Within HISS, Al-on-In substitutional defect near the amorphous Al2O3/amorphous In3GaZn2O8 heterointerface (0.1 Å deep in a-Al2O3, measured from interface 1) (remark: one site in one model; shallow levels aren't counted) is found to have a stable charge with the Fermi level at the VBM of amorphous In3GaZn2O8 of 2 e and a stable charge with the Fermi level at the CBM of amorphous In3GaZn2O8 of 0.00 e.

Within TASK, an O vacancy with added 2 H near the interface of amorphous HfO2 on amorphous In3GaZn2O8 (0.5 Å into the amorphous In3GaZn2O8 from interface 1) (remark: one site in one model; shallow levels aren't counted; the passivant doesn't stay bonded at the defect; a nearby site is lower; a lower state of another sort isn't counted; includes a wider rearrangement of the stack) is found to have a stable charge with the Fermi level at the VBM of amorphous In3GaZn2O8 of 4 e and a stable charge with the Fermi level at the CBM of amorphous In3GaZn2O8 of 2 e.